compound & space group & system & theory & remark & result \\
\hline
monoclinic Ti$_{7}$Mn$_{2}$ & C2/m & (001) plane strained biaxially by +1.6%, remaining dimensions unchanged & r2SCAN & - & mean NN distance 2.551 Å; shortest Ti–neighbor distance in the first coordination shell 2.503 Å; longest Ti bond length in the first coordination shell 3.089 Å \\
cubic Mn$_{3}$VRh$_{4}$ & Im$\bar{3}$m & - & r2SCAN & - & average DOS within approximately ±0.2 eV of the Fermi level 0.507 states/eV per atom; spin polarisation in the vicinity of the Fermi level 66.23 %; Voigt–Reuss–Hill shear modulus 89.23 GPa; Hill-averaged Young's modulus 226.2 GPa; highest spin moment of any atom 3.946 μ_B; ν (Hill average) 0.268 \\
tetragonal BaAgPO$_{4}$ & P$\bar{4}$2$_{1}$m & - & LDA & doubtful & directional harmonic mean hole mass ⟨1/m$_{h}$*⟩⁻¹ 4.061 m_0 \\
triclinic ZnGa$_{2}$S$_{2}$TeSe & P1 & uniaxial strain ∥ [001]: -0.8% & HSE06 & - & calculated energy gap 2.50 eV \\
trigonal InGaAs$_{2}$ & P3m1 & +1.6% isotropic strain within the (10$\bar{1}$0) plane & r2SCAN & - & strain energy 4.832 meV/atom; mean in-plane normal stress in the tension-positive convention 1.875 GPa \\
gray As & R$\bar{3}$m & under 1 GPa & TM & - & average DOS within approximately ±0.2 eV of the Fermi level 0.078 states/eV per atom \\
CO2 & Pbcn & at 6 GPa & HISS & doubtful & directional harmonic mean hole mass ⟨1/m$_{h}$*⟩⁻¹ 1.855 m_0 \\
CuCo2Sn2 & Pmma & - & PET-OMat-S (machine-learned potential) & without LO-TO splitting & highest optical phonon frequency at Γ 275 cm-1 \\
monoclinic Y$_{4}$Hf$_{3}$Zr$_{3}$O$_{18}$ & Cm & under 7.5 GPa & PBEsol & - & directional harmonic mean hole mass ⟨1/m$_{h}$*⟩⁻¹ 1.225 m_0 \\
PbSb & R3m & - & rVV10 & - & volume 38.3 A^3/atom \\
tetragonal Ta$_{4}$CoW$_{5}$ & P4/mmm & - & r2SCAN & - & average DOS within approximately ±0.2 eV of the Fermi level 0.510 states/eV per atom; spin polarisation in the vicinity of the Fermi level 8.52 %; highest spin moment of any atom 1.810 μ_B \\
rhombohedral Ir$_{3}$Zn$_{4}$ & R$\bar{3}$m & - & PET-OMat-S (machine-learned potential) & - & Voigt–Reuss–Hill shear modulus 43.91 GPa; Hill-averaged Young's modulus 120.6 GPa; elastic stiffness constant C$_{11}$ 249.1 GPa; elastic stiffness constant C$_{12}$ 141.1 GPa; elastic stiffness constant C$_{13}$ 104.5 GPa; elastic stiffness constant C$_{33}$ 231.9 GPa \\